Mg2NiCuGeP (Pmm2), (111) surface, no spin
functional: PBEsol
surface energy γ: 1.08 J m-2